First-principles data

With r²SCAN+U shifted to the HSE06 gap, we obtain for Ca2CrNb2O8 (P-1) a refractive index n for 589 nm light polarised at 16° to the c axis of 2.15, a refractive index at 589 nm for light polarized at 38° to b of 2.18 and a real part of the refractive index at 589 nm with the electric field 44° off the a axis of 2.27. With r2SCAN meta-GGA, we obtain for Fe5Ir7 (Cmmm) a stiffness matrix element C44 of 184 GPa, a stiffness matrix element C55 of 158 GPa and a stiffness matrix element C66 of 83.5 GPa.